We ran r2SCAN+rVV10 + harmonic transition-state theory on rescaled r2SCAN geometries and vibrations on P migration by the interstitial mechanism in Cu (space group Fm-3m) (remark: not checked against measurements; most of the impurity would be trapped at vacancies, so a measured diffusivity would be lower) and found that its log₁₀ D (D in m²/s) at 100 °C is -15.6, its log₁₀ D (D in m²/s) at 400 °C is -11.8, its log₁₀ D (D in m²/s) at 800 °C is -10.0, its apparent activation energy of the diffusion coefficient at 400 °C is 0.63 eV and its log10 D0 (D0 in m²/s, T = 400 °C) is -7.0. We ran PBEsol on the (212) twin grain boundary in monoclinic HfO₂ (remark: not checked against measurements) and found that its grain boundary energy is 1.492 J/m^2. When O atom elimination from SeO₂F upon gas-phase electron capture to leave the SeOF⁻ anion is calculated with r2SCAN-D4//ωB97X-D3(BJ) (remark: not checked against measurements), the reaction threshold energy from thermochemistry at 0 K is 1.13 eV. When the gas-phase dissociative ionization e⁻ + AuMe(N2) → Au(N2) + CH3⁺ + 2 e⁻ is calculated with B2GP-PLYP-D3(BJ)//ωB97X-D3(BJ) (remark: not checked against measurements; a ligand is only loosely held, with no true bond), the reaction threshold energy from thermochemistry at 0 K is 12.99 eV. When the transition state in the aqueous cleavage of the Zr-O bond of Zr(OH)3-OZr(OH)3 (a cluster model of ZrO2) by OH⁻ (3 further explicit waters, etchant at 1 mol/L, hydrolysis; at this point: Zr-O breaks) is calculated with ωB97M-V/SMD//B3LYP-D4, the Zr-O Wiberg bond order (bond to the leaving group) is 0.07, the q_IAO(central Zr) is 1.75 e and the IAO charge on the leaving O is -0.88 e. When an O atom (of a hydroxyl; neighbours Ga at 1.93 Å (which has 5 O), In at 2.12 Å (5 O); H at 0.993 Å; 0.99 Å from the defect) at interstitial H (charge +1; as a hydroxyl; nearest metals Ga at 2.4 Å, In at 2.6 Å, In at 2.6 Å, In at 2.9 Å and In at 3.2 Å) in a-InGaO (In:Ga = 1:1) is calculated with r2SCAN (remark: not checked against measurements; a learned potential made the glass; without the cell's charged background, about 0.2 eV higher per unit of positive charge; with the core hole its sign may differ), the O 1s XPS binding energy shift (initial-state approximation) referenced to the mean of all O sites in the defect-free film is 1.02 eV and the initial-state O 1s core-level shift (CLS) from the same atom's binding energy in the pristine structure is 1.49 eV. We ran r2SCAN on a H–vacancy defect pair (Hᵢ–V_Al) in theta-aluminum oxide (energetically preferred configuration in each charge state) (remark: not checked against measurements) and found that its charge-state -2 relaxation volume, Fermi level pinned to the valence band edge is -1.8 Å3, its relaxation volume in charge state -2 with the Fermi level at the conduction band minimum is -16.1 Å3, its change in formation energy per unit tensile biaxial strain in the (001) plane for charge state -2 with the Fermi level at the valence band maximum is 211 meV/% and its strain derivative of the defect formation energy under uniaxial tension along [100], charge state -2, Fermi level at the VBM is -38 meV/%. We ran HSE06 on r2SCAN+rVV10 geometries on non-polar orthorhombic (Pbcn) HfO2 with Lu on 12.5% of the cation sites and Ta on 12.5% of the cation sites (stress-free, one quasi-random Hf24Lu4Ta4O64 cell) (remark: not checked against measurements) and found that its highest occupied level relative to that of the polar Pca2_1 phase, aligned at the anions is -0.34 eV and its conduction-band offset relative to the polar Pca21 phase (anion-aligned) is 0.25 eV. When an O atom (bonded to 4 In; 3.05 Å from the defect) at an O vacancy holding two H (charge +2; as one H on metal and a hydroxyl; the missing O was bonded to 4 In and 1 Zn; nearest metals Zn at 2.0 Å, In at 2.3 Å, In at 2.6 Å, In at 2.7 Å and In at 2.8 Å) in amorphous In-Zn oxide (In:Zn = 5:1) is calculated with r2SCAN (remark: not checked against measurements; a learned potential made the glass; without the cell's charged background, about 0.2 eV higher per unit of positive charge; with the core hole its sign may differ), the O 1s XPS binding energy shift (initial-state approximation) referenced to the mean of all O sites in the defect-free film is 0.58 eV and the initial-state O 1s core-level shift (CLS) from the same atom's binding energy in the pristine structure is 0.26 eV. We ran r2SCAN+SOC + Boltzmann transport with a constant mean free path on tetragonal Hf₃Si₂ (space group P4/mbm, No. 127) (r2SCAN-relaxed structure) (remark: the same calculation in r2SCAN missed its lab check) and found that its nH(295 K) from the magnitude of the mean Hall coefficient is 5.22 ×10²² cm⁻³ and its carrier Hall mobility normalised to a mean free path of 1 nm at 295 K is 0.789 cm²/Vs. When the reaction Sc(CH3CH(CH2)CH3)Cl2* → Sc(CH3C(CH2)CH3)Cl2* + H* on Al/Sc-terminated Al3Sc(111) is calculated with rev-vdW-DF2 (remark: this method missed its lab check; the barrier may be too low, as DFT didn't follow the whole path), the Ea from the adsorbed reactant is 0.52 eV. When the reaction Mo(PhEt)2* → Mo(cyclo[C(CHCH3)CHCHCHCHCH])(PhEt)* + H* on Mo(110) precovered with 9.1 O per nm² (1.75 nm² cell, PhEt: ethylbenzene) is calculated with harmonic transition-state theory on optB88-vdW//rev-vdW-DF2 (remark: the same calculation in rev-vdW-DF2 missed its lab check on clean surfaces' barriers; any barrier to entering the layer is left out), the log10 γ (reaction probability per gas-phase collision with the surface, no blocking by the layer, 300 °C) is 0.0. We ran r2SCAN+rVV10 with PBEsol's Born charges and ε∞ on perovskite terbium scandate and found that its static dielectric constant (at 0 K) is 24.9. We ran RPBE//r2SCAN+rVV10 on the reaction CHO2* → H* + CO2 at a full inhibitor layer of HCOOH (bound by HCOOH → CHO2* + ½ H2; 7.4 per nm²) on clean (110) facet of W (supercell area of 1.48 nm²) (remark: r2SCAN+rVV10 missed its lab check on layers' densities and losses) and found that its heat of reaction at the DFT energy level (ΔE), to adsorbed products is 0.51 eV, its ΔE_rxn to the separated products is 0.59 eV and its desorption energy E_des of the gas-phase product is 0.08 eV. When P incorporated on the Ge sublattice in α-quartz germania (space group P3₁21, No. 152) (energetically preferred configuration in each charge state) is calculated with HSE06 (remark: not checked against measurements), the charge-state +1 relaxation volume, Fermi level pinned to the valence band edge is -12.6 Å3, the relaxation volume in charge state +1 with the Fermi level at the conduction band minimum is -3.6 Å3, the change in formation energy per unit tensile biaxial strain in the (001) plane for charge state +1 with the Fermi level at the valence band maximum is 45 meV/%, the lowest slope of formation energy vs. tensile strain among defect orientations, uniaxial stress along [100], charge +1, Fermi level at the valence band maximum is 3 meV/% and the max. dE_f/dε over orientations (uniaxial stress ∥ [100], tensile ε > 0, q = +1, EF = E_VBM) is 24 meV/%. When a surface Ru atom (bonded to 9 Ru, and to Cl of the adsorbate; 1.2 Å below the adsorbate-free surface's top heavy atom; one of 2 alike) beside intact adsorbed MoO2Cl2 on Ru(0001), with a quarter layer of O in hcp hollows (2×2) (coverage 0.99 per nm²) is calculated with r2SCAN+rVV10 (remark: at best metastable, as a reacted form is lower), the shortest Ru–Ru bond is 2.58 Å, the largest bonded Ru–Ru distance is 2.73 Å and the bond length between surface Ru and adsorbate Cl is 2.43 Å.